First-principles data

Within LAK, ordered PbSn₂Se₁.₅Te₁.₅ (P2/m) ((001)-plane biaxial strain: -1.2%) is found to have a mean atomic volume of 32 Å^3/atom.

Ca2LuTaO6 (P4/mmm) was studied in r²SCAN+D3(BJ) (remark: doubtful), where its hole effective mass (harmonic mean over directions) equals 0.843 m_e.